| crystal | symmetry | case | functional | remark | result |
|---|---|---|---|---|---|
| hexagonal La2O3 | P-3m1 | Si on La's site next to Zr on La's site, charge +1, spin 1/2, about Cs symmetry, nucleus: O with 5 La at 2.45 to 2.89 Å, 3.31 Å from the atom with the most spin, mean of 2 alike | DFT-HSE06 | this charge is never the stable one | Fermi contact hyperfine coupling a_iso of ¹⁷O -6.87 MHz; anisotropic ¹⁷O hyperfine coupling constant b (A∥ = a + 2b) -1.27 MHz; ¹⁷O quadrupole coupling constant 0.97 MHz; electric field gradient asymmetry parameter 0.37; Voronoi atomic spin population ρ 0.016 electrons; s-orbital spin population in the atom's PAW sphere 0.001 electrons |
| aluminum fluoride | - | F primary knock-on atom (PKA), α-AlF3, 2-fold coordinated by Al, 176-atom supercell at 0 K, recoil along [0.76 0.24 -1 0.91], 28° from the nearest bond direction, impact parameter 0.7 Å to the F atom 5.0 Å ahead, single trajectory at 46.9 eV recoil energy | r2SCAN molecular dynamics | - | E_pot(t = 3.1 fs) − E_pot(perfect crystal) 6.99 eV; E_pot(t = 4.15 fs) − E_pot(perfect crystal) 13.24 eV; E_pot(t = 6.46 fs) − E_pot(perfect crystal) 17.32 eV; E_pot(t = 9.32 fs) − E_pot(perfect crystal) 18.23 eV; E_pot(t = 13.88 fs) − E_pot(perfect crystal) 20.76 eV; E_pot(t = 20.44 fs) − E_pot(perfect crystal) 19.52 eV |
| ZnTe (F-43m) at 6.25% Cu occupancy of the Zn site (1.1×10²¹ Cu atoms per cm³) | - | ordered neutral dopants, r2SCAN+rVV10 lattice parameters of the pristine host, spin-orbit coupling neglected | DFT-r2SCAN | not checked against measurements | no. of itinerant holes per dopant atom 1 |
| α-cristobalite SiO2(101) at a hydroxyl coverage of 4.9 nm⁻² (one OH per silanol Si) | - | reaction O-AlMe(OiPr)* + NH2 → O-Al(OiPr)(CH2)* + NH3 (hydrogen abstraction by a radical; following O-H* + AlMe2(OiPr) → O-AlMe(OiPr)* + CH4; the grafted Al is bonded to one O and one OH of the surface), in-plane supercell area of 1.63 nm² | RPBE//r2SCAN+rVV10 | not checked against measurements; a higher saddle may lie on the way; a lower path may exist; depends by tenths of an eV on whether the radical is hydrogen-bonded; depends on whether the radical takes a hydrogen bond | activation energy from the adsorbed state 0.59 eV |
| V_OH defect (one H inside an O vacancy) in a-In-Ga-Mg-O with In:Ga:Mg = 1:1:1 | - | averaged across sites | HISS | a learned potential made the glass; not checked against measurements | energy change per H on filling the vacancy from H2 gas (negative if energy is released), charge state 0 when empty and +1 when filled, EF = EC 0.37 eV; energy change per H on filling the vacancy from H2 gas (negative if energy is released), charge state +2 when empty and +1 when filled, EF = EC -1.40 eV |
| sapphire (alumina) | - | Pt_i, M_tot = 0 μ_B at q = +2, M_tot = 1 μ_B at q = +1 | DFT-r2SCAN | such values missed their lab check | emission bandwidth at 0 K for electron capture by a center of charge +2 0.61 eV; luminescence band width at 0 K for capture of a hole by the defect with charge +1 0.60 eV |
| reaction of [Co(H2O)6]²⁺ with C9H6NO⁻ in water to give [Co(C9H6NO)(H2O)4]⁺ and 2 H2O | - | ligand, in any protonation state: 8-hydroxyquinolinate | ωB97M-V/SMD//B3LYP-D4 with no outer waters | this method missed its lab check; the method's mean absolute error on like measurements is 9.3 log units | binding constant expressed as log10 K at 25 °C 16.7; ΔG°_rxn(25 °C) -95.6 kJ/mol |
| amorphous oxide with a metal composition of In:Ga:Zn = 1:2:1 | - | O atom (neighbours Ga at 1.79 Å (which has 4 O), Ga at 1.92 Å (4 O), In at 2.10 Å (6 O); 3.71 Å from the defect) at an O vacancy holding one H (charge -1; as H on metal; the missing O was bonded to 1 In and 2 Ga; nearest metals Ga at 1.9 Å, Ga at 1.9 Å, Zn at 3.0 Å, Ga at 3.1 Å and Ga at 3.2 Å) | DFT-r2SCAN | such values missed their lab check; a learned potential made the glass; it may ionize in a larger cell; metals trap two of the electrons, and in HSE06 such forms are almost never as stable as charge +1; includes a lasting rearrangement of the glass | electric quadrupole coupling constant C_Q of the O-17 nucleus 4.18 MHz; quadrupolar asymmetry parameter ηQ 0.51 |
| amorphous InGaZnO4 (cooled at 3 K/ps) | - | interstitial H (charge +1) | DFT-r2SCAN | not checked against measurements; a learned potential made the glass; with the core hole its sign may differ; some sites include a lasting rearrangement of the glass | initial-state O 1s ΔBE scatter (1σ) among 33 sites, each averaged over O within 4 Å of the defect excluding hydroxyl O, relative to the same atoms without the defect 0.07 eV |
| a shorted capacitor of wurtzite Al0.67Sc0.33N (0001) between Mo(110) electrodes | - | 8 cation planes thick, ordered alloy with zigzag chains of the rarer cation, bcc Mo strained to fit the film, abrupt single-domain model, polarized from bottom to top, with one N vacancy in the layer of cation plane 2 from the bottom, one per 83 Å², neutral cell, planes counted from the interface that the polarization points away from | r2SCAN+rVV10 | not checked against measurements | out-of-plane component of the cation–anion relative polar displacement for cation layer 1 0.47 Å; out-of-plane component of the cation–anion relative polar displacement for cation layer 2 0.49 Å; out-of-plane component of the cation–anion relative polar displacement for cation layer 3 0.52 Å; out-of-plane component of the cation–anion relative polar displacement for cation layer 4 0.52 Å; out-of-plane component of the cation–anion relative polar displacement for cation layer 5 0.52 Å; out-of-plane component of the cation–anion relative polar displacement for cation layer 6 0.52 Å |
| hydroxylated wurtzite ZnO(0001), with 5.6 bridging OH per nm² | - | intact adsorbed NH3, coverage 0.92 per nm² | r2SCAN on r2SCAN+rVV10 geometries | the slab has an unscreened polarization field; a bond of the surface opens | ΔE_vac (adsorbate-covered minus adsorbate-free surface) 1.01 eV |
| β-Si3N4(0001) with 6.0 OH and 6.0 NH per nm² | - | C atom (bonded to 3 H and C; C-C 1.54 Å) of intact adsorbed AlEt3, coverage 0.67 per nm² | HSE06 ΔSCF on r2SCAN+rVV10 geometries | not checked against measurements; the surface is metastable, as it has a lower form | EB(C 1s) − EB(C 1s of C bonded to 3 H and C in gaseous AlEt3) -1.17 eV |
| S in a subsurface interstitial site below the Si-terminated (011) face of RhSi in the MnP structure | - | axis order b < a < c, 1.3 nm⁻² of S, most stable site (depth ≤ 2.15 Å) | rev-vdW-DF2 | metastable, as a structure with a displaced host atom lies over 1 eV lower | S vib. freq. (fixed host, min. of 3 modes) 346 cm⁻¹; S vibrational frequency (second highest of three modes, frozen lattice) 396 cm⁻¹; ν_max(S) (highest of 3 modes, fixed host) 410 cm⁻¹ |
| first-order saddle point on the gas-phase protolysis pathway from Pt(NH2)F5 + NH3 to Pt(NH2)2F4 + HF | - | reaction path with spin multiplicity 3 | ωB97X-D3(BJ) | - | interatomic distance R(Pt-F) of the cleaving bond 2.74 Å; MBO of the breaking Pt–F bond 0.15; interatomic distance R(H-N) of the cleaving bond 1.71 Å; MBO of the breaking H–N bond 0.09; length of the forming Pt–N bond 2.62 Å; MBO(Pt···N) for the bond being formed 0.17 |
| ligand-exchange pathway from VOCl3 + AlH(CH3)2 to VH(O)Cl2 + Al(CH3)2Cl in the gas phase | - | - | ωB97M-V//ωB97X-D3(BJ) | not checked against measurements | molar reaction enthalpy ΔrH at T = 298 K -53.2 kJ/mol; reaction free energy ΔG at 100 °C and 1 bar -58.8 kJ/mol; reaction free energy ΔG at 200 °C and 1 bar -60.3 kJ/mol; reaction free energy ΔG at 300 °C and 1 bar -61.7 kJ/mol; reaction free energy ΔG at 400 °C and 1 bar -63.1 kJ/mol |
| uncovered (0001) face of titanium | - | N atom (in H3N2; bonded to 2 H and N, and to Ti of the surface) of the adsorbed product of the step N2H4 → NHNH2* + H* (N2H4 dissociates at a bond to H), at a coverage of 0.84/nm² | PBEsol ΔSCF on r2SCAN+rVV10 geometries | not checked against measurements; the product may have lower forms | work-function-corrected N 1s BE shift (adsorbate-free surface Φ added) relative to N bonded to 2 H and N in gas-phase N2H4 -1.01 eV |